Calculated properties

| Formula | Space group | Method | Result |
|---|---|---|---|
| I2 La1 Sn1 Y1 | P2/m, No. 10 | DFT (r2SCAN) | formation enthalpy -1.4 eV atom⁻¹ |
| Al2 Co3 Si1 | P3̄m1, No. 164 | DFT (r2SCAN) | volume per atom 11 Å³/atom |